DFT results

DD-r2SCAN predicts that a Ca_Al-Mg_Al pair in sapphire (alumina) (most stable configuration of each charge state) (remark: the supercell may bias an open shell's anisotropy; not checked against measurements) has a dE_f/dε_∥ ((001) biaxial strain, tension positive, charge state -1, EF = E_VBM) of -585 meV/%, a strain derivative of the defect formation energy for uniaxial stress along [100] (tensile strain positive), charge state -1, EF at the VBM, minimum over defect orientations of -254 meV/% and a strain coefficient of the formation energy (tension positive) for uniaxial loading along [100] with free lateral relaxation, most positive over orientations, charge -1, Fermi level at EV of -175 meV/%.